Simulation summary

With r2SCAN, we obtain for AcBiO2Se [I4mm] a magnetic moment of 0.00 Bohr magnetons per atom.
With r2SCAN, we obtain for TlIn3Br4 [Pmm2] a m_h* along the heaviest direction of 1.71 m_0, a VB1–VB2 splitting at the VBM of 0.46 eV, a minimum energy separation to the next conduction band for states near the CBM of 0.77 eV, a minimum splitting between the top two valence bands near the VBM of 0.43 eV, an energy separation between the CBM and the opposite-spin conduction band edge of 0.00 eV and a splitting between the spin-up and spin-down valence band maxima of 0.00 eV.
Calculations on BePt2 [I4/mmm, tetragonal] with r2SCAN yield a mean atomic volume of 12.7 Å³ per atom.
With rev-vdW-DF2, we obtain for Bi2PbPdSe4 [R-3m, rhombohedral] a magnetic moment of 0.00 Bohr magnetons per atom.
Calculations on Cu4Na3S4 [P2/m, monoclinic] (wavelength: 633, thickness: 10) with PBEsol, for the best-conducting or the mean polarisation yield a ħω_p of the lowest plasmon (most conductive polarisation or polarisation average) of 1.58 eV.
Calculations on CdInLiMg [F-43m, cubic] with PBEsol yield a crystal density of 5.35 g/cm^3 and a N(E_F) of 0.31 per eV per atom.
Calculations on beta-O5PV with r2SCAN yield a crystal density of 3.23 g/cm^3, an energy relative to the most stable decomposition products of -72 meV atom⁻¹ and a cohesive energy of 5.61 eV/atom.
With LDA, we obtain for PdZn2 [Pnma, orthorhombic] a crystal density of 9.90 g/cm^3 and a N(E_F) of 0.21 per eV per atom.
Calculations on Ba2GeS4 [Pnma, orthorhombic] with HSE06 yield a theoretical smallest direct gap of 3.37 eV.
Calculations on PbHg2I3Cl3 [R3] with r2SCAN+rVV10 yield a potential well depth ΔE of the polar state of 36.6 meV atom⁻¹ and a barrier height ΔE for switching the polarization from +P to −P of 36.6 meV atom⁻¹.
With r2SCAN, we obtain for Ca2ScTaO6 [P21/c] a theoretical smallest direct gap of 4.34 eV.
Calculations on MoO3·H2O [C2] with r2SCAN+D4 yield a formation enthalpy of -1.64 eV/atom. As measured, H2MoO4 (phase not stated) has a formation enthalpy of -250 kcal/mol, or -1.549 eV/atom (298 K).
Calculations on S2SnSr [Fd-3m, cubic] with HSE06 yield a theoretical band gap of 2.33 eV.
Calculations on Ge2Ti2W [Immm, orthorhombic] with r2SCAN yield a formation enthalpy of -0.29 eV/atom.
With r2SCAN, we obtain for Li2S3Zr [P-1, triclinic] (remark: without LO-TO splitting) a maximum zone-center phonon frequency (no LO-TO splitting) of 404 cm^-1.
Calculations on SrZnGe2O6 [Cm] with HSE06 yield a theoretical band gap of 4.97 eV.